Computed values

Sc<sub>3</sub>NiAl<sub>5</sub> [P31m, no. 157], neutral Ar<sub>i</sub> center, periodic cell with 27 atoms; HISS; density of states N(E) averaged over approximately E<sub>F</sub> ± 0.4 eV: 0.267 states/eV per atom
Sc<sub>4</sub>Ga<sub>3</sub>Ge [Pmm2, no. 25]; r2SCAN+SOC; density of states N(E) averaged over approximately E<sub>F</sub> ± 0.4 eV: 0.660 states/eV per atom
hexagonal BaFeO<sub>3</sub>, neutral O<sub>i</sub> center, periodic cell with 30 atoms; DFT (PBEsol); density of states N(E) averaged over approximately E<sub>F</sub> ± 0.4 eV: 0.284 states/eV per atom; near-E<sub>F</sub> spin polarization: -38.75 %; total spin moment m<sub>s</sub> of the cell: 19.9 Bohr magnetons; highest spin moment of any atom: 3.391 Bohr magnetons
TiNb2 [I4/mmm], neutral Ti vacancy, 27-atom cell; MS0; density of states N(E) averaged over approximately E<sub>F</sub> ± 0.4 eV: 1.431 states/eV per atom
Cu2HgSnSe2Te2 [C2], In substituting for Sn, 25% In; HSE12s; density of states N(E) averaged over approximately E<sub>F</sub> ± 0.4 eV: 0.250 states/eV per atom
MoAlN2 [P3m1], C substituting for N (next to 3 Al and 1 Mo), 12.5% C; r2SCAN+SOC; density of states N(E) averaged over approximately E<sub>F</sub> ± 0.4 eV: 0.550 states/eV per atom
TiNbWN<sub>3</sub> [P3m1, no. 156], neutral Nb<sub>W</sub> center, periodic cell with 24 atoms; DFT-LDA; density of states N(E) averaged over approximately E<sub>F</sub> ± 0.4 eV: 0.321 states/eV per atom
Hf<sub>5</sub>ZrRu<sub>6</sub> [Cmmm, no. 65], neutral Zr<sub>Hf</sub> center (site 3 of 3), periodic cell with 36 atoms; DFT (PBEsol); density of states N(E) averaged over approximately E<sub>F</sub> ± 0.4 eV: 0.291 states/eV per atom
Pd<sub>2</sub>CuIn [I4/mmm, no. 139]; r2SCAN meta-GGA; density of states N(E) averaged over approximately E<sub>F</sub> ± 0.4 eV: 0.267 states/eV per atom
Ti5Si3 [P63/mcm], Lu substituting for Ti (8-fold site), 1 in 20; HSE06 hybrid DFT; density of states N(E) averaged over approximately E<sub>F</sub> ± 0.4 eV: 0.415 states/eV per atom
Pt<sub>5</sub>PbP [P4/mmm, no. 123]; BLYP; density of states N(E) averaged over approximately E<sub>F</sub> ± 0.4 eV: 0.368 states/eV per atom
Pt<sub>7</sub>Ag<sub>6</sub> [R-3m, no. 166]; HISS (remark: doubtful); density of states N(E) averaged over approximately E<sub>F</sub> ± 0.4 eV: 0.334 states/eV per atom
Ca<sub>2</sub>MgCu<sub>2</sub> [P-3m1, no. 164], neutral V<sub>Ca</sub> center, periodic cell with 30 atoms; r2SCAN+rVV10; density of states N(E) averaged over approximately E<sub>F</sub> ± 0.4 eV: 0.604 states/eV per atom
Ti<sub>5</sub>Hf<sub>2</sub>C<sub>2</sub>N<sub>5</sub> [P-1, no. 2], neutral V<sub>N</sub> center (next to 3 Hf and 3 Ti), periodic cell with 28 atoms; r2SCAN-L; density of states N(E) averaged over approximately E<sub>F</sub> ± 0.4 eV: 0.357 states/eV per atom
HfZr2N [Immm]; HISS; density of states N(E) averaged over approximately E<sub>F</sub> ± 0.4 eV: 0.359 states/eV per atom
A15 V3Au [Pm-3n]; r2SCAN meta-GGA (remark: doubtful: the cells may be in different spin or electronic states, so their differences needn't come from the stated change); density of states N(E) averaged over approximately E<sub>F</sub> ± 0.4 eV: 1.314 states/eV per atom